Simulation summary

Crystal & Symmetry & Functional & Result & measured \\
\hline
Ca2CuIrO6 & P-1, no. 2 & r2SCAN meta-GGA & antiferromagnetic transition temperature 88 K; mean-field estimate of the ordering temperature 136 K; spin-wave bandwidth 96 meV; slowest spin-wave velocity vsw 7.8 km s⁻¹ & - \\
MnTe & P21/m & r2SCAN meta-GGA & antiferromagnetic transition temperature 256 K; maximum magnon velocity 24 km s⁻¹; slowest spin-wave velocity vsw 4.7 km s⁻¹ & MnTe (phase not stated): Néel temperature 307 K (hexagonal layered magnetic-ion lattice) \\